Se diffusion within the Σ5 symmetric tilt grain boundary with (310) boundary plane and [001] tilt axis in fcc Ag was studied in RPBE (remark: the same calculation in r2SCAN missed its lab check), where its solute segregation energy from the preferred site in bulk silver (negative for binding) equals -0.43 eV.